formula	space group	method	result
Al9CrO12(BO3)2	P1	r2SCAN+U	bandgap pressure coefficient αP 24.0 meV/GPa; calculated change in band gap per unit volumetric strain -4.10 eV; calculated volume deformation potential of the minimum direct band gap -4.09 eV; volume scaling exponent of the magnetic moment 0.10; B 171 GPa
triclinic C15H13MnN2O4	P-1, #2	r2SCAN + spin-orbit coupling	valence-band spin-splitting energy 0.00 meV; linear spin-splitting coefficient for holes 0.00 eV Å; spin splitting ΔCB 0.00 meV; conduction band spin splitting parameter αc 0.00 eV Å